Calculated properties

## beta-Si3N4, S_N defect, N site, CN = 3 (Si), d_avg = 1.74 Å, M = 1 μB (q = -2), 0 μB (q = -3), metastable at q = -2
HSE06 + one-dimensional multiphonon theory results
remark: it has rearranged away from the named sites; one charge is never the lowest (negative U); the repulsion is overstated; depends on where the coupling is taken; such values missed their lab check badly, and real capture can be far faster
direct multiphonon capture cross-section at 300 K (electron capture at charge -2): 9.1e-19 cm²
direct multiphonon capture cross-section at 150 K (electron capture at charge -2): 2.6e-20 cm²
direct multiphonon capture cross-section at 450 K (electron capture at charge -2): 4.8e-18 cm²
direct multiphonon capture coefficient at 300 K (electron capture at charge -2): 1.3e-11 cm³/s
activation energy of the capture cross-section near 300 K (electron capture at charge -2): 0.12 eV

## InGaZnO4 (#10), N_O–V_O center, cation-ordered cell, pair of O sites: 2 Ga + 2 Zn neighbours, average bond length 1.99 Å, and 2 Ga + 2 Zn neighbours, average bond length 1.99 Å, M = 1 μB at charge +2, M = 0 μB at charge +1, metastable structure in charge state +2
HSE06 + one-dimensional multiphonon theory results
remark: the pair isn't bound at some charges; such values missed their lab check badly, and real capture can be far faster
direct multiphonon capture cross-section at 300 K (hole capture at charge +1): 1.4e-18 cm²
direct multiphonon capture cross-section at 150 K (hole capture at charge +1): 1.4e-19 cm²
direct multiphonon capture cross-section at 450 K (hole capture at charge +1): 4.2e-18 cm²
direct multiphonon capture coefficient at 300 K (hole capture at charge +1): 1.2e-11 cm³/s
activation energy of the capture cross-section near 300 K (hole capture at charge +1): 0.08 eV

## hexagonal GaN, Ta_Ga defect, net spin moment: 0 μB for charge +2, 1 μB for charge +1
r2SCAN + one-dimensional multiphonon theory with HSE06 coupling results
remark: one charge would lose its carrier to a band; from an extrapolated curve; other routes probably dominate; such values missed their lab check badly, and real capture can be far faster
direct multiphonon capture cross-section at 300 K (electron capture at charge +2): 5.2e-18 cm²

## m-HfO2, Ag_Hf defect, net spin moment: 0 μB for charge -1, 1 μB for charge -2
r2SCAN + one-dimensional multiphonon theory with HSE06 coupling results
remark: the host also self-traps holes; other routes probably dominate; such values missed their lab check badly, and real capture can be far faster
direct multiphonon capture cross-section at 300 K (hole capture at charge -2): 4.8e-15 cm²